Compound; Space group; Method; Bulk modulus B0 [GPa]
ternary skutterudite Ge3Ir2Se3; R-3; r2SCAN+rVV10; 125